formula; space group; system; method; average distance between Sr and its 13 nearest neighbours [Å]
BaSrAg4Pd2; Amm2; 1 + 1 superlattice; r2SCAN meta-GGA; 3.379